Compound, System, Theory, Remark, "Solution energy with chemical potentials set by H2O, hexagonal La2O3 and monoclinic ZrO2 [eV per La]", Doping-induced change in the vacuum level difference (dopant-side surface minus opposite surface) [eV]
a free-standing (101) film of 6 cation layers cut from tetragonal (P42/nmc) ZrO2, "indexed on a 3.6 × 3.6 × 5.2 Å cell, bare, doped with 1 La for Zr and 1 interstitial H per 45 Å² cell, dopants in the outermost cation layer", PBEsol on r2SCAN+rVV10 geometries, not checked against measurements, -2.198, -1.15